{"compound": "BaSb4Te3", "space_group": "P4/mmm, tetragonal", "method": "GGA-PBEsol", "V/N [A^3/atom]": 32.9}
{"compound": "V12P7", "space_group": "P-6", "method": "GGA-PBEsol", "direction-averaged CLTE (PBEsol, full QHA, T = 300 K) [ppm/K]": 7.6, "magnitude ratio of negative to positive mode contributions to the CTE at room temperature (PBEsol) [%]": 0.0}
{"compound": "BeMgS4", "space_group": "P2_1, monoclinic", "method": "r²SCAN", "magnetic moment per atom [μ_B/atom]": 0.00}
{"compound": "CoGeTi", "space_group": "P-62m, hexagonal", "method": "GGA-PBEsol", "remark": "the magnetic order is undecided", "site magnetic moment (max.) [μ_B]": 0.27, "J_s [T]": 0.00, "absolute value of the spin polarization at E_F [%]": 0.0, "energy of the lowest non-ferromagnetic order relative to the ferromagnetic state [meV per magnetic atom]": -2}
{"compound": "ThGeS", "space_group": "I4/mmm", "method": "phonons alone in PBEsol, at 300 K", "300 K mean free path of conduction electrons [nm]": 12.3}
{"compound": "Bi2CdSnO6", "space_group": "Pc", "method": "r²SCAN", "enthalpy of formation [eV per atom]": -1.44}
{"compound": "ZrHg3", "space_group": "Pm-3m", "method": "r²SCAN", "photon-energy span of the optically clear window above the lowest-lying plasmon mode [eV]": 1.34, "hyperbolic window width ΔE [eV]": 0.00, "C* (CIE L*C*h)": 6, "lightness L*": 81, "CIE a*": -4, "b* value": 5}
{"compound": "B2O6RbTa", "space_group": "Pmn2_1, orthorhombic", "method": "DD-r2SCANH with spin-orbit coupling", "calculated E_gap [eV]": 6.88}
{"compound": "Hg2Sn2Sr", "space_group": "C2/m, monoclinic", "method": "r²SCAN", "fraction of incident solar radiation absorbed by a flat surface [%]": 40, "negative of the ratio of the real to the imaginary part of the permittivity at 532 nm": 0.15, "reflectivity at 532 nm [%]": 59, "visible light transmission (VLT) at 10 nm film thickness [%]": 17}
{"compound": "cubic PdSe2", "method": "r2SCAN+rVV10, for the best-conducting or the mean polarisation", "lowest plasmon energy (best-conducting or mean polarization) [eV]": 20.10}
{"compound": "BaCu2SnSe4", "space_group": "Ama2", "method": "r2SCAN+rVV10", "magnetic moment per atom [μ_B/atom]": 0.00}
{"compound": "hexagonal YGaO3", "space_group": "P63cm", "method": "r²SCAN", "mass per unit volume [g/cm3]": 5.58, "energy above the convex hull of competing phases [meV atom⁻¹]": 38, "atomisation energy per atom [eV per atom]": 6.09}
{"compound": "GeMoNb2", "space_group": "Ama2, orthorhombic", "method": "r²SCAN", "V/N [A^3/atom]": 16.3}
{"compound": "GeInTe3", "space_group": "R-3, rhombohedral", "method": "a calculation of effective masses (r2SCAN on HSE06+D3's structure, without spin-orbit coupling)", "m_h* along the lightest direction [m_0]": 0.42, "effective hole mass m_h* along the direction of largest mass [m_0]": 0.63, "energy separation between the highest and second-highest valence bands at the VBM k-point [eV]": 0.53, "smallest splitting between the lowest and next conduction bands near the conduction band minimum [eV]": 1.10, "minimum VB1–VB2 splitting over states near the VBM [eV]": 0.05, "average effective mass of the heavier carrier (r2SCAN) [m_0]": 0.48}
{"compound": "Hg2Mn4P6Sr3", "space_group": "C2/m, monoclinic", "method": "r2SCAN+rVV10", "mass per unit volume [g/cm3]": 5.64, "energy above the convex hull of competing phases [meV atom⁻¹]": 104, "atomisation energy per atom [eV per atom]": 3.57}
{"compound": "3R-MoSeS", "space_group": "R3m", "method": "r2SCAN+D4", "electron effective mass for density of states calculations [m_0]": 2.77, "smallest splitting between the lowest and next conduction bands near the conduction band minimum [eV]": 0.74, "smallest principal value of the conduction-band effective mass tensor [m_0]": 0.70, "m*_e along the heaviest axis [m_0]": 0.81, "vertical energy gap from the conduction band edge to the next band up [eV]": 0.88, "DOS effective mass m_d* for holes [m_0]": 0.85}